DFT results

Crystal & Space group & System & Method & Remark & Result \\
\hline
CaLa4Te5 & I4/m & I substituting for Te (next to 1 Ca and 5 La), 1 in 15 & MS-PBEl & - & density of states within about 0.4 eV of the Fermi level 0.610 states/eV per atom \\
Sc2Rh4ZnGa & P4/mmm & neutral Sc-on-Ga antisite, 32-atom cell & r²SCAN & - & density of states within about 0.4 eV of the Fermi level 0.304 states/eV per atom \\
NiGeP3 & Cc & neutral Ni vacancy, 30-atom cell & HSEsol & - & density of states within about 0.4 eV of the Fermi level 0.220 states/eV per atom \\
Hf3Zr3Al2C2 & Cm & - & HSE & - & density of states within about 0.4 eV of the Fermi level 0.449 states/eV per atom \\
MgHfZrZn & #99 & - & optB88-vdW & - & density of states within about 0.4 eV of the Fermi level 0.715 states/eV per atom \\
Ba$_2$GaSi$_3$ & #69 & neutral $\mathrm{V_{Ga}}$, 24 atoms per supercell & HSE12s & - & density of states within about 0.4 eV of the Fermi level 0.382 states/eV per atom \\
Ba$_8$LaYO$_{10}$ & #75 & - & r²SCAN & - & density of states within about 0.4 eV of the Fermi level 0.215 states/eV per atom; energy of mixing from Ba4LaO5 and Ba4YO5 in the I4 structure -0.461 meV/atom \\
Ti5Mo3C2N2 & C2 & neutral Ti vacancy (site 1 of 4), 36-atom cell & r²SCAN & - & density of states within about 0.4 eV of the Fermi level 0.507 states/eV per atom \\
Sn$_4$S$_6$SeTe & #156 & neutral $\mathrm{Se_{Sn}}$ (site 4 of 4), 36 atoms per supercell & mBEEF & - & density of states within about 0.4 eV of the Fermi level 0.165 states/eV per atom \\
HfTa$_2$Nb$_2$C$_5$ & #166 & $\mathrm{W_{Ta}}$, 1 in every 8 substituted & HSE & - & density of states within about 0.4 eV of the Fermi level 0.228 states/eV per atom \\
Cu6CrO8 & Fm-3m & - & r²SCAN & doubtful: the cells may be in different spin or electronic states, so their differences needn't come from the stated change & density of states within about 0.4 eV of the Fermi level 0.379 states/eV per atom; spin polarisation near the Fermi level 1.21 %; largest spin moment on one atom 2.488 μB \\
TiTaAl$_4$ & #63 & - & AM05 & - & density of states within about 0.4 eV of the Fermi level 0.448 states/eV per atom \\